Li$_{2}$HfPtSb$_{2}$ in P-4m2, (0 0 1) slab by r²SCAN+rVV10 → workfunction 3.42 eV
Pd$_{4}$As$_{3}$Te$_{2}$ in R3m by DFT-r2SCAN → cell volume per atom 20.5 Å³ per atom
LiIr$_{3}$ in Imm2, (0 0 1) slab by DFT-PBE → surface energy 2.14 J m-2
GdPdP in P6$_{3}$/mmc, (0001) slab by RPBE → C adsorption energy (RPBE) 2.83 eV